First-principles data

YIn₂N₃ (C2/c), -4.5% biaxial strain in the (001) plane; PBEsol; average electron effective mass 0.16 m_e
MgF2 (Pa-3), at 5 GPa; PBEsol; average electron effective mass 0.50 m_e
Pb₂HfSnO₆ (C2/m); LAK; average electron effective mass 0.34 m_e
ScGa2AlO6 (R3), +1.2% uniaxial strain along [0001]; PBE; average electron effective mass 0.38 m_e
YInGa₄Al₂N₈ (Pm), +1.2% uniaxial strain along [100]; GLLB-SC; average electron effective mass 0.22 m_e
InGa₃N₄ (P3m1), on the lattice of InAl3N4; RPBE; average electron effective mass 0.15 m_e
CdZn₄S₅ (R3m); r2SCAN; average electron effective mass 0.19 m_e
Ca₂BiNbO₆ (I4/m); TPSS; average electron effective mass 0.64 m_e
SrMgHfPbO6 (Pmm2), on the lattice of SrMgHfTiO6; PBE; average electron effective mass 0.46 m_e
defect chalcopyrite HgAl₂S₄, at 2 GPa; optB88-vdW; average electron effective mass 0.25 m_e
AlAsO₄ (I4̄), +0.8% biaxial strain in the (001) plane; PBEsol; average electron effective mass 0.59 m_e
cubic LaAlO₃; PBE; average electron effective mass 0.57 m_e